Simulation summary

MS2 predicts that TiAuGa [F-43m] has a mean electron effective mass of 0.64 electron masses. r²SCAN predicts that MgY2HfO6 [No. 146] has a mean electron effective mass of 0.63 electron masses. EV93 gives CdAl2SeTe3 [No. 1] (remark: doubtful) a mean electron effective mass of 0.22 electron masses. mBEEF predicts that In3Ga2AlP6 [No. 21] has a mean electron effective mass of 0.14 electron masses. r2SCAN+rVV10 predicts that W2O2I3Br5 [No. 1] has a mean electron effective mass of 0.59 electron masses. GLLB-SC gives Zn6SeTe5 [P3m1] a mean electron effective mass of 0.13 electron masses. PBEsol predicts that Sr2GeN2F2 [No. 164] has a mean electron effective mass of 0.63 electron masses. HSE06 gives MgZnSi2Sb3P [P1] a mean electron effective mass of 0.18 electron masses. PBEsol predicts that MgAc2O4 [No. 139] has a mean electron effective mass of 0.48 electron masses. HLE17 gives K2SCl6 [No. 12] (remark: doubtful) a mean electron effective mass of 0.72 electron masses. HISS+SOC gives BaSnV2O8 [P-3m1] a mean electron effective mass of 2.37 electron masses. TM gives BeOsGe [No. 107] a mean electron effective mass of 0.48 electron masses. r²SCAN predicts that Rb2V2Br3Cl3 [No. 6] (remark: not the ground state; doubtful) has a mean electron effective mass of 1.11 electron masses. r²SCAN gives diarsenic pentaselenide (As2Se5) [No. 43] (remark: doubtful) a mean electron effective mass of 1.17 electron masses. vdW-DF-cx gives Pb2Sn3HgS6 [No. 8] a mean electron effective mass of 0.22 electron masses. rVV10 predicts that W4SeTe7 [No. 8] has a mean electron effective mass of 0.57 electron masses. r²SCAN predicts that K2AsOF5 [No. 107] has a mean electron effective mass of 0.80 electron masses. LDA predicts that ScInN2 [No. 12] has a mean electron effective mass of 0.44 electron masses. PBEsol gives CsScCdBr6 [No. 149] (remark: doubtful) a mean electron effective mass of 1.06 electron masses. TASK predicts that MgCdAs4 [F222] (1 + 1 superlattice) has a mean electron effective mass of 0.32 electron masses. LDA gives Cs2SrMnI5Br [I4mm] (remark: doubtful) a mean electron effective mass of 2.30 electron masses. PBEsol predicts that CsYSe2 [P-3m1] has a mean electron effective mass of 0.46 electron masses. HSE06 predicts that Al7N3Sb4 [No. 146] has a mean electron effective mass of 0.41 electron masses. LDA gives AuAlS2 [Pccm] a mean electron effective mass of 0.27 electron masses.